DFT results

compound & space group & case & functional & remark & result \\
\hline
HfO$_2$ & Pca2$_1$ & O$_{i}$–Ti$_{Hf}$, charge +1, spin 1/2, about C1 symmetry, nucleus: O with 1 Ti at 1.99 Å and 2 Hf at 2.09 to 2.12 Å, 3.34 Å from the atom with the most spin & DFT-HSE06 & this charge is never the stable one; the electron may be partly the host's own & isotropic part of the ¹⁷O hyperfine tensor -3.92 MHz; ¹⁷O anisotropic hfi parameter (A∥ − a)/2 -3.51 MHz; ¹⁷O quadrupole coupling constant -2.52 MHz; quadrupolar asymmetry parameter η$_Q$ 0.77; Voronoi atomic spin population ρ 0.019 electrons; integrated s spin density inside the atomic PAW sphere 0.001 electrons \\
monoclinic ZrO$_2$ & P2$_1$/c & point defect Nb$_{Zr}$, charge -1, spin 1, about C1 symmetry, nucleus: O with 3 Zr at 2.15 to 2.22 Å and 1 Nb at 2.28 Å, 2.28 Å from the atom with the most spin & r²SCAN on HSE06 geometries & in a test radical the isotropic part was over 25% off the all-electron value & isotropic part of the ¹⁷O hyperfine tensor -1.64 MHz; ¹⁷O anisotropic hfi parameter (A∥ − a)/2 1.37 MHz \\